Computed values

| Crystal | Method | Remark | Nearest-neighbor distance from adsorbate Mo to surface Mo [Å] | Minimum adsorbate–surface C–Mo distance [Å] | Minimum adsorbate–surface H–Mo distance [Å] | Minimum adsorbate–surface Cl–Mo distance [Å] | Longest molybdenum-carbon bond length in the adsorbate [Å] | max. C-C bond length (adsorbate) [Å] |
|---|---|---|---|---|---|---|---|---|
| Mo(CH3)Cp2Cl adsorbed on Mo(110) | rev-vdW-DF2 | some starts fell apart, so it may be short-lived | 2.48 | 2.16 | 2.15 | 2.62 | 2.48 | 1.51 |